Calculated properties

According to PBEsol ΔSCF on r2SCAN+rVV10 geometries, a surface In atom (bonded to 5 O; 0.9 Å below the adsorbate-free surface's top heavy atom) beside intact adsorbed MoF6 on clean bixbyite In<sub>2</sub>O<sub>3</sub>(111) surface (adsorption density 0.56 nm⁻²) (remark: its lab check passed, but had no case like this; partly dissociated, with a bond stretched by over 18%; at best metastable, as a reacted form is lower; a bond of the surface opens) has a core-level In 3d5/2 binding-energy shift (relative to the substrate's own line) of 0.09 eV.